Compound & Symmetry & Functional & Result & expt. \\
\hline
K$_2$Pt$_3$SnSe$_6$ & P-3m1, trigonal & DFT-r2SCAN & B$_0$ 27 GPa & - \\
Na$_3$Y$_3$(BO$_3$)$_4$ & P6$_3$mc, hexagonal & r2SCAN+rVV10 & net magnetization 0.0 μ_B/atom & - \\
C40 TaSi$_2$ & P6$_4$22, hexagonal & DFT-r2SCAN & density 9.12 g cm⁻³; signed distance to the hull of all other phases (positive above) -99 meV/atom; cohesive energy (E$_{coh}$) 6.20 eV atom⁻¹; DOS(E$_F$) 0.31 per eV per atom & density 9.1 g/cm³ (C40) \\
V2SiC & P63/mmc & G0W0 from r2SCAN & excited-electron lifetime at 2 eV from one-shot GW 3.14 fs; mean free path for inelastic scattering of 2 eV electrons at the G0W0 level 0.9 nm; mean free path for inelastic scattering of 5 eV electrons at the G0W0 level 0.5 nm; τ$_h$ at 2 eV (G₀W₀) 5.4 fs; inelastic mean free path (IMFP) of 2 eV holes from G₀W₀ 2.5 nm & - \\